DFT results

a gallium vacancy near the interface of SiO2 with the two polar faces of GaN (interface 1: Ga-polar GaN(0001) against SiO2, site 3.3 Å into GaN with 4 N neighbours) was studied in DFT (r2SCAN) (remark: one site in one model; the same calculation in HSE06 missed its lab check), where its 0/-1 trap level above the GaN valence band edge equals 0.60 eV.
Within hybrid DFT (HSE06), an O vacancy near the interface of Al2O3 on GaN(0001) (1.1 Å into the amorphous Al2O3 from interface 2, the N face, (000-1), of GaN against Al2O3) (remark: one site in one model; one charge is only metastable; the defect moves or rebonds away from this site; a lower structure may be missing; this method missed its lab check) is found to have a +2/+1 trap level above the GaN valence band edge of 4.74 eV.
Within DFT (r2SCAN), a near-interface H interstitial at Si3N4 on GaN(1-100) (0.0 Å into GaN from interface 2, bonded to 1 N in charge state +1 and to 1 Si in charge state -1) (remark: one site in one model; one charge is only metastable; its depth differs with its charge; the same calculation in HSE06 missed its lab check) is found to have a +1/-1 trap level above the GaN valence band edge of 2.86 eV.